Simulation summary

NiPdAg4 (space group Pmmm); DFT-r2SCAN; cell volume per atom 16 Å³/atom
Ti₃In (space group Pm3̄m); DFT-HSE06 (remark: doubtful); ⟨v_F⟩ 3.105 10⁵ m/s
ScSbSe (space group P4/nmm); SevenNet-0 (machine-learned potential); isotropic shear modulus μ (Hill approximation) 26.25 GPa; E_VRH 68.41 GPa; C11 93.90 GPa; C12 54.90 GPa; C13 26.85 GPa; C33 116.0 GPa
Sr2Ca4Te3Se3 (space group C2/m); GW (G₀W₀@PBE); calculated energy gap 3.0 eV
CaAl₂S₄ (space group P4̄2m); DFT-r2SCAN (remark: doubtful); direction-averaged hole mass m_h (harmonic mean) 1.169 m_e
Ni₄MnCu₃ (space group Fmm2); PET-OMat-S (machine-learned potential); cell volume per atom 11 Å³/atom
VWO5 (space group P4/n); rVV10; bulk elastic modulus 32 GPa
HfZr4Se10 (space group P-3m1), +1% uniaxial strain along [11-20]; rVV10 (remark: without LO-TO splitting); highest-frequency Γ mode without LO–TO splitting 245 cm-1